| formula | case | theory | remark | result |
|---|---|---|---|---|
| amorphous silicon oxycarbide with 9% C and no H (modelled as Si42C10O64) | reaction Si-C + CH3OH → Si-OCH3 + H-C of one molecule with one Si-C bond, lowest found in a search over such bonds | r2SCAN on r2SCAN+rVV10 geometries | barely checked against measurements; the glass is a bond-switching model; probably about 0.2 eV too low, to judge by coupled cluster on molecules | E<sub>TS</sub> (vs. free gas + empty glass) 0.60 eV |
| clean (100) surface of Cu | reaction CoCp(CO)2 → Co(C5H5)(CO)* + CO* (dissociative adsorption), 1.01 nm² cell | r2SCAN+rVV10 | this method missed its lab check on barriers; a higher saddle may lie on the way; a structure isn't fully relaxed | apparent barrier referenced to separated reactants -1.48 eV; reverse activation energy 0.52 eV |